DFT results

LAK on r2SCAN geometries run on InGaZnO₄ (amorphous, low density, 5.24 g/cm³), Zn atom (bonded to 5 O; 2.67 Å from the defect) at interstitial H (charge -1; as H on metal; nearest metals In at 1.8 Å, Zn at 2.7 Å, Zn at 2.7 Å, Ga at 2.9 Å and Ga at 3.3 Å) (remark: such values missed their lab check; a learned potential made the glass; usually not the lowest form at this charge) finished: ⁶⁷Zn quadrupole coupling C_Q (eQV_zz/h) = 13.0 MHz